A Zn atom (neighbours O at 1.92, 1.95 and 1.98 Å; H at 1.74 Å; nearest metal In at 3.21 Å; 1.74 Å from the defect) at an O vacancy holding two H (charge 0; as two H on metals; the missing O was bonded to 3 In and 1 Zn; nearest metals In at 2.0 Å, In at 2.5 Å, Zn at 2.5 Å, In at 2.7 Å and In at 2.8 Å) in amorphous InGaZnO_x (In/Ga/Zn molar ratio 5/1/3) was studied in HSE06 ΔSCF on r²SCAN geometries (remark: not checked against measurements; a learned potential made the glass; includes a lasting rearrangement of the glass), where its core-electron binding energy shift ΔCEBE of Zn 2p from the Zn mean in the defect-free film equals -0.03 eV.